one Ar atom on free-standing graphene with a trivacancy; transition-state theory on r2SCAN+rVV10 (remark: not checked against measurements; assumes that the spin changes freely; rough, by a factor of ten or more; no tunnelling); log10 of the rate of crossing the barrier through the sheet in s⁻¹ (per opening, from the gas at 1 bar, 25 °C) -74.5; log10 of the prefactor for crossing the barrier through the sheet in s⁻¹ (per opening, from the gas at 1 bar, 25 °C) 5.1; log10 of the rate of crossing the barrier through the sheet in s⁻¹ (per opening, from the gas at 1 bar, 400 °C) -29.9; log10 of the prefactor for crossing the barrier through the sheet in s⁻¹ (per opening, from the gas at 1 bar, 400 °C) 5.4
one HF molecule on a free-standing h-BN sheet one atomic layer thick with a hole made by removing one N atom and its three nearest neighbours, its 6 edge atoms each bearing a single H; transition-state theory on HSE06-D3(BJ) on r2SCAN+rVV10 geometries (remark: not checked against measurements; rough, by a factor of ten or more; no tunnelling); log10 of the rate of crossing the barrier through the sheet in s⁻¹ (per opening, from the gas at 1 bar, 25 °C) 0.7; log10 of the rate of crossing the barrier through the sheet in s⁻¹ (per opening, from the gas at 1 bar, 400 °C) 3.0
single sulfur atom on a pristine suspended graphene membrane; transition-state theory on rev-vdW-DF2 on r2SCAN+rVV10 geometries (remark: not checked against measurements; bonds of the sheet break open; the atom probably desorbs more easily than it passes; rough, by a factor of ten or more; no tunnelling); log10 of the rate of crossing the barrier through the sheet in s⁻¹ (from where it lands, 25 °C) -143.6; log10 of the rate of crossing the barrier through the sheet in s⁻¹ (from where it lands, 400 °C) -56.8
one F atom on free-standing pristine monolayer 1H-MoS2; transition-state theory on rev-vdW-DF2 on r2SCAN+rVV10 geometries (remark: not checked against measurements; bonds of the sheet break open; the atom probably desorbs more easily than it passes; rough, by a factor of ten or more; no tunnelling); log10 of the rate of crossing the barrier through the sheet in s⁻¹ (from where it lands, 25 °C) -41.4; log10 of the rate of crossing the barrier through the sheet in s⁻¹ (from where it lands, 400 °C) -11.8
one Se atom on free-standing graphene with a six-atom hole (one ring) whose 6 rim atoms each carry one H; transition-state theory on rev-vdW-DF2 on r2SCAN+rVV10 geometries (remark: not checked against measurements; the atom probably desorbs more easily than it passes; rough, by a factor of ten or more; no tunnelling); log10 of the rate of crossing the barrier through the sheet in s⁻¹ (from where it lands, 25 °C) -6.1; log10 of the rate of crossing the barrier through the sheet in s⁻¹ (from where it lands, 400 °C) 4.2